Calculated properties

DD-PBE0 on HSE06 geometries gives C on O's site next to Nb on Zr's site in monoclinic ZrO2 (P21/c) (charge 0, spin 1/2, on the O site with 4 Zr at a mean 2.21 Å, about C1 symmetry, nucleus: Zr with 6 O at 2.04 to 2.29 Å and 1 C at 2.38 Å, 2.38 Å from the atom with the most spin) (remark: not checked against measurements; this charge is never the stable one) a ⁹¹Zr quadrupole coupling constant C_Q of -21.5 MHz.
DD-PBE0 on HSE06 geometries predicts that a chromium-for-hafnium substitution (Cr_{Hf}) in ordered Hf0.5Zr0.5O2 (Pc) (polar orthorhombic phase, Hf and Zr in alternate (001) planes, charge -2, spin 2, about C1 symmetry, nucleus: Zr with 7 O at 2.05 to 2.24 Å, 3.39 Å from the atom with the most spin) (remark: not checked against measurements) has a ⁹¹Zr quadrupole coupling constant C_Q of -20.6 MHz.